DFT results

Calculations on diffusion of the S_N-V_N complex in rock-salt zirconium nitride [Fm-3m, No. 225] (path: the lowest for long-range travel) with DFT-PBEsol (remark: not checked against measurements) yield a diffusion barrier of 3.92 eV.